First-principles data

Ga3AlNAs3 [Pmm2] by AM05 -> density of states within about 0.2 eV of the Fermi energy 0.036 states/eV per atom
TaCoCu4 [F-43m], on the lattice of TaIrCu4 by PBEsol+SOC -> magnetic moment per atom 0.01 μB/atom
ordered In0.75Ga0.25Sb0.25As0.75 [Amm2], +3.6% biaxial strain in the (100) plane by SevenNet-0 (machine-learned potential) -> ΔE vs. the undeformed cell 16.48 meV/atom, ⟨σ∥⟩ (tension positive) 2.408 GPa
ordered Cs1.5Li0.5Mo0.5W0.5O4 [P3m1] by DFT (r2SCAN) (remark: doubtful) -> hole conductivity effective mass (directional harmonic mean) 7.907 m_0
ScNiAl [P-62m] by DFT (LDA) (remark: doubtful: it includes the strain energy of another functional's geometry) -> formation energy from the elements -0.65 eV/atom
ordered Cd0.25Hg0.25Zn0.5Se [P3m1] by DFT (r2SCAN) -> lowest zone-center optical phonon frequency (negative if imaginary) 20.42 1/cm
TaGe2 [I4/mmm] by HISS+SOC -> computed energy band gap 0.00 eV [experiment: TaGe2 (phase not stated): band gap = 0 eV (metallic, no gap)]
ordered ZnGePSb0.5As0.5 [P1] by DFT (r2SCAN) -> formation energy from the elements -0.18 eV/atom
BiSeO [I4/mmm] by SCAN -> hole conductivity effective mass (directional harmonic mean) 0.609 m_0
CMo2 [P-3m1], +0.75% biaxial strain in the (10-10) plane by PBEsol+DMFT -> long-time d-shell moment in the paramagnet (maximum over sites) 0.061 μ_B, instantaneous d-shell moment (maximum over sites) 1.749 μ_B, mass enhancement factor 1.104
NbIrCo4 [F-43m] by DFT-PBEsol -> bulk elastic modulus 249 GPa
ordered Mg0.5Zn0.5O [I41/amd], -2.4% uniaxial strain along [001] by DFT (r2SCAN) -> average Poisson strain 0.828 %
NbRu7 [Cmm2] by GFN1-xTB (tight binding) -> volume 14.3 A^3/atom
Cs3BO3 [P63/m] by r²SCAN+D3(BJ)-ATM -> average electronic part of the relative permittivity 2.403, isotropically averaged refractive index n(λ → ∞) 1.550
Ga2AlP2As [Cm] by DFT (r2SCAN) (remark: doubtful) -> CBM effective mass 0.35 m_0
CuNi3In4 [Im-3m] by HSE12 (remark: without LO-TO splitting) -> highest-frequency Γ mode without LO–TO splitting 199 1/cm